When the (001) surface plane of ordered ScTa₀.₅Nb₀.₅Ge in P-4m2 (14.7 Å slab) is calculated with r2SCAN, the density of states within about 0.2 eV of the Fermi level is 0.836 states/eV per atom.

We ran PET-OMat-S (machine-learned potential) on the (100) surface plane of In₂MgSr₂ in P4/mbm (7.9 Å slab) and found that its surface energy is 0.50 J/m2.

We ran r2SCAN on the In_Mg⁰ defect in In₈Mg₄Sr in C2/m (26-atom supercell) and found that its mean outward shift of the defect site's first shell of neighbours is 0.044 Å and its largest shift of a host atom is 0.085 Å.

When the V_Te⁰ defect (next to 4 Cd and 2 Mg) in ordered Mg₀.₅Cd₀.₅Te in C2/m (48-atom supercell) is calculated with GAM, the density of states within about 0.4 eV of the Fermi level is 0.110 states/eV per atom.

When the (010) surface of FeIr5 in Cm (5.4 Å film) is calculated with PBEsol, the work function is 4.96 eV.

When the (010) surface plane of Hf₃PTe₃ in P2₁/m (3.8 Å slab) is calculated with PBEsol, the work function is 4.23 eV.

When the I_S defect in ZnCu₂SiS₂Se₂ in C2 (site fraction 1/8) is calculated with r2SCAN, the lattice constant a is 12.35 Å, the lattice constant b is 5.388 Å, the lattice constant c is 5.419 Å, the mean distance from the doped site to its 4 nearest neighbours is 2.709 Å and the change in volume per atom is 3.588 %.

We ran HSE12s on Cu₂CaO₄ in Pmna and found that its computed widest gap near the Fermi level is 2.924 eV and its computed gap between filled and empty levels is 2.924 eV.

When the V_Mg⁰ defect (site 2 of 2) in ordered Mg₀.₄Zn₀.₆S₀.₂Se₀.₈ in R3m (40-site supercell, all Δμ = 0 relative to the elemental phases) is calculated with r2SCAN, the defect formation energy is 5.24 eV.

We ran PBEsol+DMFT on the (110) surface of Co2Pt in I4/mmm (7.4 Å film) and found that its computed band gap is 0.00 eV.

When the V_Ca⁰ defect in SnCuCa in P31m (27-atom supercell) is calculated with PBEsol, the density of states within about 0.4 eV of the Fermi level is 0.482 states/eV per atom.

When the (100) surface of HfIr8 in I4/mmm (8.2 Å film) is calculated with r2SCAN, the work function is 4.78 eV.

We ran r2SCAN+SOC on ordered TaPtSi₀.₂₅Ge₀.₇₅ in Cm and found that its density of states within about 0.4 eV of the Fermi level is 0.336 states/eV per atom and its energy of mixing from TaPtGe and TaPtSi in the P21/m structure is 5.755 meV/atom.

We ran MACE-MPA-0 (machine-learned potential) on the In_Mg⁰ defect (next to 1 Ga, 7 In and 4 Mg) in Ga₂In₃Mg₄ in C2/m (36-site supercell, all Δμ = 0 relative to the elemental phases) and found that its defect formation energy is 0.22 eV.

When the Zr_Au⁰ defect in InAuZr in P6₃/mmc (36-site supercell, all Δμ = 0 relative to the elemental phases) is calculated with r2SCAN+SOC, the defect formation energy is 1.80 eV.

We ran HSE06 on the (001) surface plane of TlCl in Fm-3m (9.5 Å slab) and found that its surface energy is 0.08 J/m2.

We ran r2SCAN on the (100) surface plane of Ga₂AlN₃ in Cmc2₁ (14.2 Å slab) and found that its mean distance to the nearest neighbour is 1.886 Å, its distance between the film's outermost nuclei is 12.55 Å and its shortest distance between two atoms is 1.838 Å.

When InNi₂Co₂Sb in P-6m2 is calculated with PBEsol (remark: not the ground state), the elastic constant C13 is 87.63 GPa, the elastic constant C33 is 318.5 GPa, the elastic constant C44 is 35.41 GPa, the largest spin moment on one atom is 1.096 μB, the Poisson's ratio (Hill average) is 0.365 and the longitudinal speed of sound in a polycrystal is 4.806 km/s.

When the (100) surface plane of ordered Hf₀.₅Zr₀.₅TiAs in I4mm (3.7 Å slab) is calculated with r2SCAN, the work function is 3.78 eV.

We ran PET-MAD-S 1.6 (machine-learned potential) on the (101) surface of YIn6 in P4/nbm (7.7 Å film) and found that its surface energy is 0.49 J/m2.

We ran optPBE-vdW on an atomically thin sheet of CuGeO₃ and found that its ionization energy is 6.57 eV.

When the (110) surface of Ba5Ga2Bi5 in C2/m (13.4 Å film) is calculated with PBEsol, the surface energy is 0.55 J/m2.

We ran HSE06 on the (11-20) surface plane of Zn₂Au₂YSr in P-3m1 (4.5 Å slab) and found that its work function is 3.53 eV.

When the P_N defect (site 2 of 4) in ordered Sc₀.₆₂₅Al₀.₃₇₅N in P2/m (site fraction 1/16) is calculated with HISS, the computed widest gap near the Fermi level is 1.254 eV and the computed gap between filled and empty levels is 1.254 eV.

When Zr₂C in R-3m is calculated with MS0, the density of states within about 0.2 eV of the Fermi level is 0.535 states/eV per atom and the mean Fermi velocity is 3.970 10⁵ m/s.

When the Zn_As⁰ defect in ZnPt₅As in P4/mmm (28-site supercell, all Δμ = 0 relative to the elemental phases) is calculated with HSE06 (remark: doubtful: it includes the strain energy of another functional's geometry), the defect formation energy is 1.39 eV.

We ran PBEsol on the (11-20) surface plane of LuYO₃ in R3c (5.7 Å slab) and found that its surface energy is 1.19 J/m2.

When the V_Ge⁰ defect (site 1 of 5) in ordered Sn₀.₁₂₅Ge₀.₈₇₅Se₀.₈₇₅Te₀.₁₂₅ in Pmm2 (32-atom supercell) is calculated with r2SCAN, the mean outward shift of the defect site's first shell of neighbours is 0.039 Å.

When an atomically thin sheet of H₂P₂ZrO₆ in P-3 (N = 2 layers) is calculated with r2SCAN, the hole mass (harmonic mean over directions) is 2.780 m_e.

When ZnPdRhMg in F-43m is calculated with rev-vdW-DF2, the density of states within about 0.4 eV of the Fermi level is 0.309 states/eV per atom.

We ran r2SCAN on FePtPd6Ni8 in Cmmm and found that its density is 11.05 g/cm³, its mean distance to the nearest neighbour is 2.570 Å, its lattice constant a is 5.352 Å, its lattice constant b is 14.25 Å, its lattice constant c is 5.355 Å and its mean distance from Pt to its 12 nearest neighbours is 2.630 Å.

When the V_In⁰ defect (next to 4 As) in ordered In₀.₅Ga₀.₅P₀.₂₅As₀.₇₅ in P3m1 (32-site supercell, all Δμ = 0 relative to the elemental phases) is calculated with PBEsol (remark: doubtful), the defect formation energy is 2.50 eV.